Computed values

At the DFT-r2SCAN level, LiCrNH (P4/mmm) shows a volume per atom of 8 A^3/atom. According to DFT-r2SCAN, CaNd8S9F8 (I4mm) has a volume per atom of 19 A^3/atom. At the DFT-r2SCAN level, YTh3O4Te4 (P4mm) (non-spin-polarized) shows a volume per atom of 22 A^3/atom. At the DFT-r2SCAN level, Ni7Cd2B7 (Imma) shows a volume per atom of 10 A^3/atom.